- O vacancy near the SiO<sub>2</sub>/Si<sub>0.75</sub>Ge<sub>0.25</sub>(001) interface, Si<sub>0.75</sub>Ge<sub>0.25</sub> coherently strained to Si, 0.4 Å into the amorphous SiO2 from interface 1: TASK (remark: one site in one model; shallow levels aren't counted) stable charge from the valence band maximum to the conduction band minimum of Si<sub>0.75</sub>Ge<sub>0.25</sub> 0.00 e